Simulation summary

compound; system; method; remark; result
Ru(CH2CHCH2)2* on Ru(0001); -; rev-vdW-DF2; -; "net atoms-in-molecules (AIM) charge of the adsorbate -0.56 e; adsorbate-induced work function change, one adsorbate per 1.02 nm² -1.18 eV; largest harmonic frequency of the adsorbed species 3062 cm-1"
ClF3 adsorbed on amorphous SiO2 with 4.1 OH per nm²; coverage 0.69 per nm², intact; r2SCAN+rVV10; "one small patch, and a learned potential made the glass; the surface is metastable, as it has a lower form"; "net QTAIM charge of the adsorbate -0.09 e; ΔE_vac on adsorption 0.10 eV"
CH* on Mo(111); -; rev-vdW-DF2; -; "net atoms-in-molecules (AIM) charge of the adsorbate -1.03 e; adsorbate-induced work function change, one adsorbate per 1.2 nm² -0.08 eV; largest harmonic frequency of the adsorbed species 2900 cm-1"